Simulation summary

We ran r2SCAN meta-GGA on CoAsS (P2_13) and found that its bulk modulus K is 142 GPa.
When PdOs5Re4 (Cm) (no spin) is calculated with r2SCAN meta-GGA, the bulk modulus K is 388 GPa.
When Mn2B (I4/mcm) is calculated with DFT (PBE), the bulk modulus K is 251 GPa.
When Os2BaKO6 (Fm-3m) is calculated with r2SCAN meta-GGA, the bulk modulus K is 203 GPa.
When Ti3Ru3AlGe2 (P-62m) is calculated with r2SCAN meta-GGA, the bulk modulus K is 196 GPa.
When Be2BO3F (R-3c) is calculated with r2SCAN meta-GGA, the bulk modulus K is 132 GPa.
When BeRu4V2As (P4/mmm) is calculated with r2SCAN meta-GGA, the bulk modulus K is 257 GPa.
When Ta5VIrAu (Pmm2) is calculated with r2SCAN meta-GGA, the bulk modulus K is 230 GPa.
When SnAuLa (F-43m) (no spin) is calculated with r2SCAN meta-GGA, the bulk modulus K is 75 GPa.
When Ni4K3F12 (Im-3m) is calculated with r2SCAN meta-GGA, the bulk modulus K is 98 GPa.
When RbAg5Te3 (P4/mmm) is calculated with r²SCAN+rVV10, the bulk modulus K is 38 GPa.
We ran r2SCAN meta-GGA on BeNi3V2 (P6_3/mmc) and found that its bulk modulus K is 198 GPa.